Calculated properties

hexagonal Pd2Ge was studied in DFT-PBEsol, where its formation enthalpy equals -0.6 eV per atom.
Ge7Si5 (#6) was studied in DFT-r2SCAN, where its calculated largest energy gap near the Fermi level equals 0.719 eV and its calculated HOMO-LUMO gap equals 0.719 eV.
Within DFT-PBEsol, La substituting for Ti in α-Ti (P63/mmc) (1 in 36) is found to have a density of states N(E) averaged over approximately E_F ± 0.4 eV of 1.325 states/eV per atom.
Within DFT-r2SCAN, Ba3Cu2O6(101) surface (#139) (11.5-Å-thick slab) is found to have a work function of 4.6 eV.
Sr2P (R-3m) was studied in DFT-HSE06, where its calculated band gap equals 0.0 eV.
Within DFT-r2SCAN, a (100) thin film of AgCu7 (approximately 7 Å thick) is found to have a density of states N(E) averaged over approximately E_F ± 0.2 eV of 0.315 states/eV per atom.
Within MGGAC, Pb3S2Se (P21/m) (remark: doubtful) is found to have an average electron effective mass of 0.18 mₑ.
MnGa2O4(110) surface (#12) (14.3-Å-thick slab) was studied in DFT-PBEsol (remark: not the ground state), where its EA equals 4.2 eV.
Cd replacing Li (Cd_Li) in trigonal KLiSO4 (1 out of 6) was studied in OFR2, where its total magnetic moment per cell equals 1 μ_B and its largest atomic spin magnetic moment equals 0.281 μ_B.
Cl replacing Se (Cl_Se) (site 1 of 3) in TaW3S2Se6 (#25) (1 out of 12) was studied in DFT-HSE06 (remark: doubtful: it includes the strain energy of another functional's geometry), where its ΔE_sub equals 0.6 eV.
Within DFT-PBEsol, TaWN(10-10) surface (#157) (13.5-Å-thick slab) is found to have a calculated band gap of 0.0 eV.
AgMnSe2(10-10) surface (#164) (13.0-Å-thick slab) was studied in DFT-HSE06 (remark: doubtful: it includes the strain energy of another functional's geometry), where its surface energy equals 0.3 J m-2.